Calculated properties

formula  space group  functional  rigidity modulus [GPa]  tensile modulus [GPa]
AsO3Sc  R3m, no. 160  r2SCAN  33  88
Ca3N  P-3m1, no. 164  PBEsol  17  44
La2O5Pd2  P42/m, no. 84  r2SCAN  57  151
BiCY3  Pm-3m, no. 221  r2SCAN  55  134
NaNiIO6  P312  r2SCAN+U+rVV10  44  111
normal spinel In2MgO4  -  r2SCAN  65  170
Dy6Fe2In  Immm, no. 71  r2SCAN  27  70
Al2HfO5  Cmcm, no. 63  r2SCAN  85  220
Mn5Fe  Cmmm  r2SCAN  57  139
Nb6GeC3  P21/m  r2SCAN  52  144
zinc-blende MgSe  F-43m  r2SCAN  18  47
Mn3NSi  I4/mcm, no. 140  r2SCAN  78  188
ZrV2O7  Pa-3  r2SCAN+U  32  84
AsNd4Te3  Cmmm, no. 65  PBEsol  32  84
CoO6Sr2Te  R-3, no. 148  r2SCAN+U  41  111
Cr4S8Sn  F-43m, no. 216  r2SCAN+U  31  80
Lu4IrCd  F-43m  r2SCAN  27  72
BrSV  I-4m2, no. 119  r2SCAN  24  59
C2MgMnO6  R-3, no. 148  r2SCAN+U  58  149
CuGeInS4  I-4, no. 82  r2SCAN+rVV10  23  59
Na2NpSe3  C2/m, no. 12  r2SCAN+rVV10  22  55
Ca3MoO6  Cmc21  r2SCAN  27  70
F6GaK2Li  Fm-3m, no. 225  r2SCAN  31  79
Al2Li2Sn2Sr  R-3m, no. 166  r2SCAN  30  74
BaMn2O7Si2  C2/c, no. 15  r2SCAN+U  33  85
HfSn2  P6222  r2SCAN+rVV10  66  163
pyrochlore Mn2O7Y2  -  r2SCAN+U  121  303
As3Pr4Se  Cmmm, no. 65  r2SCAN  49  120
Au2GeP2  C2/m, no. 12  r2SCAN  21  60
UCo  I213  r2SCAN  71  193
AsO10V3  P-1, no. 2  r2SCAN+U  14  35
Lu3InN2  P63/mmc  r2SCAN+rVV10  88  214